r²SCAN with a full core hole run on amorphous Ga2O3 (a-Ga2O3), O atom (neighbours Ga at 1.88 Å (which has 4 O), Ga at 1.88 Å (4 O), Ga at 1.96 Å (5 O)), defect-free, quenched sample 2, 1 eV broadening, energy scale calibrated to ZnO's measured peak (remark: not checked against measurements; a learned potential made the glass) finished: absolute height of the 1st of 2 peaks in the oxygen K-edge absorption spectrum = 1.37 Mb, X-ray absorption cross-section σ at the 2nd of 2 O K-edge peaks = 1.10 Mb
ωB97M-V/C-PCM//B3LYP-D4 run on the aqueous cleavage of the Ge-O bond of Ge(OH)3-OSi(OH)3 (a cluster model of SiGe's oxide) by HCl, 3 further explicit waters, etchant at 1 mol/L, its parts already together, associative path (remark: this method missed its lab check) finished: Δ‡G at 25 °C (greatest increase from the reactants or any preceding local minimum) = 16.8 kJ/mol, log10(k_Eyring/s⁻¹) per bond at 25 °C with 1 mol/L pre-associated etchant = 9.9
rev-vdW-DF2 with HSE06 band edges run on zinc-blende aluminum arsenide, lithium interstitial (Li_i), with the pure elements as reservoirs (remark: a lower state may be missing; not checked against measurements) finished: ΔH_f (E_F = E_VBM + E_g/2) = -0.43 eV, favored charge state for the Fermi level at the gap center = 1 e
CCSD(T)//ωB97X-D3(BJ) run on reaction HfHCl3(g) + e⁻ → HfHCl2(g) + Cl⁻(g) (remark: not checked against measurements) finished: thermochemical threshold E_th(0 K) = 1.86 eV
RPBE//r²SCAN+rVV10 run on AlN(10-10), with one F on each top Al and one H on each top N, after adsorbing 4.3 HF per nm², reaction HF(g) → HF(surface, split or whole), 0.93 nm² cell (remark: not checked against measurements; a rebuilt layer, which a real surface needn't reach) finished: mean energy of reaction for building up this coverage from zero = -0.78 eV, mean ΔE_rxn from 2.2 nm⁻² up to this coverage = -0.88 eV
rev-vdW-DF2 run on OH on an outer site of N in free-standing monolayer MoSi2N4 finished: favoured charge state q for E_F in the middle of the gap = 0.00 e
DFT-r2SCAN run on substoichiometric polar Pca2_1 HfO2 with uncompensated oxygen vacancies occupying 6.25% of the O sublattice, stress-free, Hf32O60 cell, lowest unconstrained path found for polarization reversal in 32 formula units (remark: not checked against measurements; may be too low; a path that begins at a vacancy wasn't tried) finished: ferroelectric switching energy barrier = 56.0 meV per formula unit
r²SCAN+rVV10//rev-vdW-DF2 run on Hf(NH3)CpCl adsorbed on Hf/N-terminated HfN(100) (remark: the same calculation in rev-vdW-DF2 missed its lab check; the program warned about an electronic state) finished: reaction energy of formation from solid hafnium and the gases CH4, HCl, NH3 and H2 = 1.72 eV
ωB97M-V//PBE0-D3(BJ) run on gas-phase reaction CH2CHOH → CH2CO + H2 (remark: this method missed its lab check on main-group barriers) finished: enthalpy of activation at 298 K for a single step = 351.7 kJ/mol
r²SCAN with a full core hole run on amorphous phase of In-Ga-Zn-O with 4:2:3 cation stoichiometry, O atom (neighbours Ga at 1.86 Å (which has 4 O), Ga at 1.87 Å (4 O), In at 2.18 Å (6 O)), defect-free, quenched sample 3, 1 eV broadening, energy scale calibrated to ZnO's measured peak (remark: such values missed their lab check; a learned potential made the glass) finished: X-ray absorption onset E_onset at the O K edge (0.25 Mb criterion) = 532.45 eV, O K-edge absorption centroid position in the 528–548 eV window = 538.66 eV, O K-edge XAS peak position (1st of 3 peaks) = 534.8 eV, O K-edge photoabsorption peak location (no. 2 of 3) = 538.3 eV, oxygen K-edge NEXAFS peak position (3rd peak out of 3) = 544.6 eV
r²SCAN-D4//ωB97X-D3(BJ) run on reaction MoCl4Br(g) + e⁻ → MoCl3Br(g) + Cl⁻(g) (remark: not checked against measurements) finished: thermochemical threshold E_th(0 K) = -1.49 eV
HISS + one-dimensional multiphonon theory with HSE06 coupling run on alpha-quartz silica, magnesium dopant on a silicon site (Mg_Si), net spin 1 μB at charge +1 and 0 μB at charge 0 (remark: it has rearranged away from the named sites; the same atoms are lower as another defect; the carrier changes its orbital on the way; from an extrapolated curve; such values missed their lab check badly, and real capture can be far faster) finished: direct nonradiative multiphonon hole capture cross section at T = 300 K, initial charge state 0 = 2.6e-15 cm²